Computed values

We ran r2SCAN on neutral antisite Al on the Pd sublattice (site 1 of 5) in Sc-Pd-Al compound Sc₃Pd₁₂Al [P4/mmm] (32-atom cell, chemical potentials of the pure elements) and found that its defect formation energy is -0.90 eV.